Q: What does optB88-vdW//rev-vdW-DF2 give for HCOOH* dissociation to HCOO* and H* on the Rh(111) surface with 1.9 preadsorbed EtCp ligands per nm² (A = 1.57 nm²) (remark: the same calculation in rev-vdW-DF2 missed its lab check on clean surfaces' barriers; the clean surface's cell may differ in width)?
A: The E_TS(covered) − E_TS(clean), both relative to the gas phase is -0.20 eV.

Task: estimate the rev-vdW-DF2 result for the reaction CH3OH* → CH3* + OH* on Ru(0001) precovered with 1.3 dmpd per nm² (1.59 nm² cell, dmpd: 2,4-dimethylpentadienyl) (remark: this method missed its lab check on clean surfaces' barriers; a structure isn't fully relaxed; the clean surface's cell may differ in width).
Answer: E_TS(covered) − E_TS(clean), both relative to the gas phase 0.06 eV

Task: estimate the RPBE//rev-vdW-DF2 result for the reaction Ir(C2H4)2(acac)* → Ir(C2H4)(acac)* + C2H4* on Ir(211) precovered with 2.2 B per nm² (1.82 nm² cell, acac: acetylacetonate) (remark: DFT didn't follow the whole path; the clean surface's value is doubtful).
Answer: E_TS(covered) − E_TS(clean), both relative to the gas phase 0.17 eV

Q: What does rev-vdW-DF2 give for the reaction CH3CH(CH3)OH* → CH3C(CH3)OH* + H* on Mo(110) precovered with 2.9 (CH3)3CN per nm² (1.75 nm² cell) (remark: this method missed its lab check on clean surfaces' barriers; the clean surface's cell may differ in width)?
A: The E_TS(covered) − E_TS(clean), both relative to the gas phase is 0.99 eV.